Computed values

Within r²SCAN, trigonal ordered Cs0.5Rb1.5ZnH4 (#164) is found to have an ab-plane hole mass of 4.4 m₀ and a m*_h,∥c of 2.6 m₀.

hexagonal Y3Pt2ZnIn3 (#189) was studied in r²SCAN, where its reflectance at 450 nm equals 48 %, its reflectance at 550 nm equals 53 %, its reflectance at 633 nm equals 62 % and its reflectance at 650 nm equals 63 %.